Crystal & Space group & System & Theory & Remark & Result \\
\hline
W7V & P4/mmm & - & PBEsol & - & electronic density of states near the Fermi level (within about 0.2 eV) 0.382 states/eV per atom; shear modulus (VRH average) 147.3 GPa; polycrystalline Young's modulus (Hill) 381.4 GPa; second-order elastic constant C11 496.4 GPa; second-order elastic constant C12 235.4 GPa; second-order elastic constant C13 197.2 GPa \\
WPd3 & I4/mmm & at 10 GPa & PBEsol & - & electronic density of states near the Fermi level (within about 0.2 eV) 0.626 states/eV per atom; mean magnitude of the group velocity on the Fermi surface 4.083 10⁵ m/s \\
GaAu2Y3 & P4/mmm & +1.5% uniaxial strain along [100] & rMS-RPBEl & - & electronic density of states near the Fermi level (within about 0.2 eV) 0.548 states/eV per atom; strain energy per atom 1.167 meV per atom; uniaxial normal stress (compression negative) 1.035 GPa \\
Pd3PtGe2Si2 & Amm2 & - & r²SCAN & - & electronic density of states near the Fermi level (within about 0.2 eV) 0.201 states/eV per atom \\
ZnLa7 & Fm-3m & - & r²SCAN & doubtful & electronic density of states near the Fermi level (within about 0.2 eV) 1.026 states/eV per atom \\
Ru3WTi4 & P4/mmm & - & r²SCAN+rVV10 & - & electronic density of states near the Fermi level (within about 0.2 eV) 0.490 states/eV per atom \\
niobium(IV) telluride & R3m & - & HSE06+D3(BJ) & - & electronic density of states near the Fermi level (within about 0.2 eV) 0.652 states/eV per atom; mean magnitude of the group velocity on the Fermi surface 3.615 10⁵ m/s \\
V4TaHf & F-43m & - & PBEsol & - & electronic density of states near the Fermi level (within about 0.2 eV) 1.794 states/eV per atom \\
CsCl-type InRh & Pm-3m & - & LDA & - & electronic density of states near the Fermi level (within about 0.2 eV) 0.616 states/eV per atom; mean magnitude of the group velocity on the Fermi surface 4.013 10⁵ m/s \\
Au2Cu2SnSb & I4mm & +2% biaxial strain in the (001) plane, other dimensions held & r²SCAN-L & - & electronic density of states near the Fermi level (within about 0.2 eV) 0.305 states/eV per atom \\
HfMnAuRh & F-43m & on the lattice of HfMnRuRh & LDA & - & electronic density of states near the Fermi level (within about 0.2 eV) 0.839 states/eV per atom; mean magnitude of the group velocity on the Fermi surface 4.396 10⁵ m/s; spin polarisation near the Fermi level -24.87 %; maximum local spin moment 3.320 Bohr magnetons \\
TiCr2 & Fd-3m & +1.5% biaxial strain in the (001) plane & revTPSS & - & electronic density of states near the Fermi level (within about 0.2 eV) 0.545 states/eV per atom; strain energy per atom 4.618 meV per atom; direction-averaged in-plane stress σip (positive for tension) 4.211 GPa \\
Ag2LaGeSi & I4mm & - & PBEsol & - & electronic density of states near the Fermi level (within about 0.2 eV) 0.257 states/eV per atom; shear modulus (VRH average) 55.99 GPa; polycrystalline Young's modulus (Hill) 141.5 GPa; second-order elastic constant C11 164.5 GPa; second-order elastic constant C12 54.69 GPa; second-order elastic constant C13 75.60 GPa \\
AgPt4La & F-43m & - & MS-B86bl & - & electronic density of states near the Fermi level (within about 0.2 eV) 0.743 states/eV per atom \\
AgIr7 & P4/mmm & -1.5% biaxial strain in the (110) plane, other dimensions held & rSCAN & - & electronic density of states near the Fermi level (within about 0.2 eV) 0.823 states/eV per atom \\
W2GeSi3 & Cm & - & HSE06 & - & electronic density of states near the Fermi level (within about 0.2 eV) 0.057 states/eV per atom \\
NiRhAl2 & R3m & on the lattice of NiAgAl2 & r²SCAN+rVV10 & - & electronic density of states near the Fermi level (within about 0.2 eV) 0.648 states/eV per atom; mean magnitude of the group velocity on the Fermi surface 4.039 10⁵ m/s \\
In2SnS2Te2 & R3m & - & HISS & - & electronic density of states near the Fermi level (within about 0.2 eV) 0.217 states/eV per atom \\
Fe5Hf & F-43m & at 7.5 GPa & r²SCAN+rVV10 & - & electronic density of states near the Fermi level (within about 0.2 eV) 0.375 states/eV per atom; spin polarisation near the Fermi level -31.21 %; maximum local spin moment 3.012 Bohr magnetons \\
ordered ScSe0.5S0.5 & R-3m & - & MS-PBEl & - & electronic density of states near the Fermi level (within about 0.2 eV) 0.478 states/eV per atom; mean magnitude of the group velocity on the Fermi surface 4.054 10⁵ m/s; relative total energy (R3m phase taken as zero) 15.91 meV per atom \\
GaAg2Y2 & Cmmm & - & TM & - & electronic density of states near the Fermi level (within about 0.2 eV) 0.710 states/eV per atom \\
W3Ta2 & R-3m & - & r²SCAN & - & electronic density of states near the Fermi level (within about 0.2 eV) 0.536 states/eV per atom \\
C54-titanium disilicide & - & +2% biaxial strain in the (010) plane & MS2 & - & electronic density of states near the Fermi level (within about 0.2 eV) 0.367 states/eV per atom \\
platinum digermanide & Pnnm & -2% biaxial strain in the (001) plane & HSE06 & - & electronic density of states near the Fermi level (within about 0.2 eV) 0.319 states/eV per atom; strain energy per atom 12.90 meV per atom; direction-averaged in-plane stress σip (positive for tension) -5.321 GPa \\